First-principles data

According to PBEsol, As1 B3 Ga3 N5 (space group Cm, monoclinic) has an average Ga-site bond length (3 nearest neighbors) of 1.902 Å.